Simulation summary

compound & system & theory & remark & ¹⁷O QCC (C_Q) [MHz] \\
\hline
non-crystalline InGaZnO4 formed by cooling at 3 kelvin per picosecond & O atom (bonded to 1 In, 2 Ga and 1 Zn; to 2 Ga and 1 Zn without the defect; 3.97 Å from the defect) at interstitial H (charge -1; as a hydroxyl; nearest metals Ga at 2.3 Å, Zn at 2.5 Å, Zn at 2.6 Å, In at 3.0 Å and Zn at 3.1 Å) & LAK on r2SCAN geometries & such values missed their lab check; a learned potential made the glass; it may ionize in a larger cell; metals trap two of the electrons, and in HSE06 such forms are almost never as stable as charge +1 & -2.78 \\